Crystal  Space group  System  Theory  Remark  Result
GeS2 (germanium(IV) sulfide)  P2_1/c, monoclinic  -  HSEsol  -  mean electron mass 0.69 electron masses
BaSrMgSi2O7  P2_1, monoclinic  -  DFT (LDA)  doubtful: it includes the strain energy of another functional's geometry  energy of mixing from Ba2MgSi2O7 and Sr2MgSi2O7 in the P-421m structure 1.271 meV/atom
UBi2 (uranium dibismuthide)  P4/nmm, tetragonal  (100) surface, 11.0-Å-thick slab  DFT (LDA)  not the ground state; doubtful: it includes the strain energy of another functional's geometry  surface energy 1.06 J/m²
Mn-Ga compound MnGa3  P4_2/mnm, tetragonal  -  DFT-PBEsol  -  volume 15.9 Å³ per atom